First-principles data

With DFT-PBE, we obtain for a (11-20)-oriented NbGeCSi surface in P3m1 (7.3 Å thick film) a vacuum work function of 3.73 eV.
With DFT (LDA), we obtain for a (110)-oriented L10 NiCu surface (7.1 Å thick film) (remark: doubtful: it includes the strain energy of another functional's geometry) a surface energy σ of 2.40 J/m^2.
Calculations on a 2D slab of AsSbSTe2 in R3m (3-layer stack) with PBE0@PBE yield an EA of 3.83 eV.
Calculations on ZrHfO4 in I-4m2 with GLLB-SC yield a computed E_gap of 7.21 eV.